Calculated properties

silver tin arsenide (AgSn₂As₂) [R-3m] by LDA => electronic density of states near the Fermi level (within about 0.2 eV) 0.357 states/eV per atom